Computed values

CaSiN2 (Pna21) by hybrid DFT (HSE06) → net magnetic moment 0.00 μB per atom
RuUPN (P4/nmm) by DFT (r2SCAN) → net magnetic moment 0.44 μB per atom
PbSr₃Te₄ (P4/mmm) by r2SCAN+rVV10 → net magnetic moment 0.00 μB per atom
LuRbF₄ (P4/mmm) by DFT (r2SCAN) → net magnetic moment 0.00 μB per atom
SnF4 (I41/amd) by r2SCAN+rVV10 → net magnetic moment 0.00 μB per atom
Li2TiO3 (Cc) by DFT (PBE) → net magnetic moment 0.00 μB per atom
HgXe (Pm-3m) by r2SCAN+rVV10 → net magnetic moment 0.00 μB per atom
V₂CP MAX phase by DFT (r2SCAN) → net magnetic moment 0.00 μB per atom